Simulation summary

When Ge5Se7 (space group C2/m) (under uniaxial strain of +1% in the [100] direction) is calculated with r2SCAN, the unit-cell edge length a is 13.00 Å, the unit-cell parameter b is 3.714 Å, the unit-cell parameter c is 12.40 Å, the mass density is 5.186 g/cc, the average nearest-neighbour interatomic distance is 2.557 Å and the smallest first-neighbour distance of germanium is 2.518 Å. When Pu (space group Fddd) (+2.4% equibiaxial strain in (010)) is calculated with LDA, the calculated band gap is 0.00 eV. In experiments on unstrained Pu (γ, orthorhombic, Fddd), the band gap is 0 eV (metallic, no gap). We ran PET-OMat-S (machine-learned potential) on Na2MnF6 (space group P-31m) and found that its average volume per atom is 13.1 Å³ per atom. When PdNi2InSb (space group P3m1) (+3% equibiaxial strain in (0001)) is calculated with LDA, the DOS near EF (about ±0.2 eV) is 0.566 states/eV per atom. When AgCu2AsSO3 (space group Cm) is calculated with MACE-MPA-0 (machine-learned potential) (remark: without LO-TO splitting), the maximum zone-center phonon frequency (no LO-TO splitting) is 631 cm⁻¹. When Cs4Li3AgTi2Te8 (space group C2) (-2% equibiaxial strain in (001)) is calculated with PBEsol, the me* is 1.38 m₀. When Ag5Al4 (space group Immm) (+2.4% biaxial strain in the (010) plane) is calculated with HSE06, the calculated band gap is 0.00 eV. We ran r2SCAN+rVV10 on AgC4N3 (space group Ima2) and found that its lowest photon energy hν with α ≥ 10 μm⁻¹ is 3.896 eV, its reflectivity R(λ = 589 nm) is 11.77 %, its 589 nm refractive index is 2.044, its imaginary part of the refractive index at 589 nm is 0.000, its 193 nm refractive index is 1.155 and its imaginary part of the refractive index at 193 nm is 0.646. When CdZn2SeTe2 (space group P3m1) is calculated with PBEsol, the average volume per atom is 28.1 Å³ per atom. We ran PBEsol on NiIrCu6 (space group P4/mmm) (+2% biaxial strain in (001), no Poisson relaxation) and found that its DOS near EF (about ±0.2 eV) is 0.754 states/eV per atom, its E(ε) − E(0) is 10.46 meV per atom and its mean in-plane stress (negative in compression) is 7.288 GPa. When GeO2 (space group Pbca) is calculated with r2SCAN, the me* is 0.26 m₀. When MoSbBi (space group C2/m) is calculated with MACE-MPA-0 (machine-learned potential) (remark: doubtful: it includes the strain energy of another functional's geometry), the E_f is 0.08 eV per atom.